Simulation summary

We ran r²SCAN on NaBa2ReO6 [I4/m] (temperature: 300) and found that its κ_L,c(300 K) from DFT (r2SCAN) + phonon BTE is 1.20 W m⁻¹ K⁻¹. We ran Boltzmann equation in r2SCAN on La6IrO12 [R-3] and found that its Wigner coherence term as a fraction of the total lattice thermal conductivity at 300 K (r2SCAN, Boltzmann transport) is 9.35 % and its r2SCAN Boltzmann-equation mean phonon linewidth relative to frequency at 300 K is 2.47 %. We ran r²SCAN on Ti3SnO8 [P2] and found that its V/N is 11 Å³/atom. When beta-HfB2O5 is calculated with r²SCAN, the ΔH_f is -3.0 eV atom⁻¹.